Calculated properties

- BaCaSn (Pnma, #62): HSE06 theoretical Eg^dir 0.676 eV
- Ta4AuSiC2 (P-6m2), (11-20) surface, 7.9 Å film: r2SCAN surface formation energy 2.57 J/m²
- MgSnO3 (R3c), (11-20) surface, 5.3 Å film: r2SCAN surface formation energy 1.69 J/m²
- Mo₂SSe₂Te, Se-site Sb (site 2 of 2) in a sheet, 1 out of 12: TASK (remark: doubtful) vacuum work function 4.65 eV
- Ba₂Pb₂Hf₃ZrO₁₂ (P4̄m2, #115): SCAN (remark: doubtful: it includes the strain energy of another functional's geometry) enthalpy of formation -3.27 eV/atom
- AgGaP₂Se₆ (P3̄1c, #163), two-dimensional crystal, 1-layer-thick film: HSE12 theoretical electronic band gap 2.23 eV; vs experimental value: bulk AgGaP2Se6 (β, trigonal): band gap 1.91 eV
- Ti₂CrZn (110) surface (P4/mmm, #123), film thickness 4.3 Å: r2SCAN+rVV10 electronic DOS in a window of about ±0.2 eV centered on the Fermi energy 1.008 states/eV per atom
- L10 CoPt, Pt-site Sc, 1 out of 16: PBEsol electronic DOS in a window of about ±0.4 eV centered on the Fermi energy 1.178 states/eV per atom, near-EF spin polarization -55.76 %, total spin moment ms of the cell 33.4 Bohr magnetons, maximum site-projected spin moment 1.829 Bohr magnetons
- Y₅TiN₆ (C2/m, #12), N-site S (site 1 of 2), 1 out of 18: r2SCAN+D3(BJ) electronic DOS in a window of about ±0.4 eV centered on the Fermi energy 0.209 states/eV per atom
- Ba₂PbB₆O₁₂ (R3̄, #148): DD-RSH-CAM theoretical maximum bandgap in the neighbourhood of the Fermi energy 7.147 eV, theoretical highest occupied to lowest unoccupied eigenvalue gap 7.147 eV
- In₂Ga₂BAs₅ (Cm, #8): MACE-MPA-0 (machine-learned potential) θD from the mean sound velocity 263.4 K
- Sr₂RuGaN (P4/mmm, #123), neutral Sr vacancy, 30-atom supercell: TASK electronic DOS in a window of about ±0.4 eV centered on the Fermi energy 0.423 states/eV per atom
- Y₃CoTe (P2₁/m, #11): BEEF-vdW (remark: doubtful: it includes the strain energy of another functional's geometry) enthalpy of formation -0.62 eV/atom
- ordered In₂Te₀.₅S₀.₅ (C2/m, #12): HSE06 (remark: doubtful: it includes the strain energy of another functional's geometry) enthalpy of formation -0.24 eV/atom
- Co3Si (P63/mmc), Sb substituting for Si, 1 in 6: PBEsol+DMFT max. long-lived d moment (PM state) 0.317 Bohr magnetons, highest instantaneous on-site magnetic moment of the d electrons 1.450 Bohr magnetons
- Cd2Zn3S3Se2 (R3m), (11-20) surface, 8.0 Å film: r2SCAN theoretical electronic band gap 2.24 eV